Simulation summary

DFT-r2SCAN gives Rh2IrGa3 (space group P4/mmm) an average interband contribution to Im(ε) in the 800–2500 nm range of 20.

r²SCAN+U gives Sr2MnCrO6 (space group P4/mmm) an average interband contribution to Im(ε) in the 800–2500 nm range of 2.4.